Simulation summary

| Crystal | System | Method | Remark | Mixing enthalpy ΔH_mix with respect to ZnPbCl6 and ZnSiCl6 in the same 2D structure [meV atom⁻¹] |
|---|---|---|---|---|
| Pb2Zn3SiCl18 | freestanding sheet | r²SCAN | doubtful: the cell and its end members may not have kept one structure | 0.412 |